Computed values

Within PBEsol, CaCuBi(001) surface [P4/nmm] (13.8 Å slab) is found to have an E_surf of 0.38 J m-2.

ScZrN2(110) surface [P4/mmm] (4.5 Å slab) was studied in r²SCAN, where its E_surf equals 1.58 J m-2.

Within HISS, Ba2ThS6(100) surface [P42/nmc] (10.9 Å slab) (remark: doubtful: it includes the strain energy of another functional's geometry) is found to have an E_surf of 0.48 J m-2.

Within MS-B86bl, the (010) surface of Y2ScAu [Imm2] (10.2 Å film) (remark: doubtful: it includes the strain energy of another functional's geometry) is found to have an E_surf of 0.96 J m-2.

Within r²SCAN, TiMnRhCo(110) surface [F-43m] (6.3 Å slab) (remark: doubtful: it includes the strain energy of another functional's geometry) is found to have an E_surf of 2.27 J m-2.

Cu2FeAlO4(10-10) surface [P-3m1] (4.9 Å slab) was studied in PET-OMat-S (machine-learned potential), where its E_surf equals 0.75 J m-2.

Within r²SCAN, FrK2H3(11-20) surface [P-3m1] (4.1 Å slab) is found to have an E_surf of 0.21 J m-2.

Within WC, AlSiCN(11-20) surface [P3m1] (6.2 Å slab) (remark: doubtful: it includes the strain energy of another functional's geometry) is found to have an E_surf of 2.59 J m-2.

Within r²SCAN, the (11-20) surface of ZrTi2Pt3Si3 [P3m1] (8.4 Å film) is found to have an E_surf of 2.19 J m-2.

PbTe2(100) surface [I4/mcm] (13.8 Å slab) was studied in MS1 (remark: doubtful: it includes the strain energy of another functional's geometry), where its E_surf equals 0.23 J m-2.

CaCu2In(001) surface [Pmma] (21.5 Å slab) was studied in HSE06 (remark: doubtful: it includes the strain energy of another functional's geometry), where its E_surf equals 0.68 J m-2.

Within HSE06, Ca2Cu2Ga(100) surface [C2/c] (13.7 Å slab) (remark: doubtful: it includes the strain energy of another functional's geometry) is found to have an E_surf of 0.70 J m-2.

The (100) surface of La3PdGe3 [Imm2] (10.6 Å film) was studied in BEEF-vdW (remark: doubtful: it includes the strain energy of another functional's geometry), where its E_surf equals 0.92 J m-2.

Within HSE06, Ca2C2At(010) surface [C2/c] (8.5 Å slab) (remark: doubtful: it includes the strain energy of another functional's geometry) is found to have an E_surf of 0.57 J m-2.

Within HSE06, Cs2BaCd2Se4(010) surface [C2/m] (6.7 Å slab) is found to have an E_surf of 0.45 J m-2.

Within HSE06, WPd5Cu4(110) surface [P4/mmm] (7.9 Å slab) (remark: doubtful: it includes the strain energy of another functional's geometry) is found to have an E_surf of 1.66 J m-2.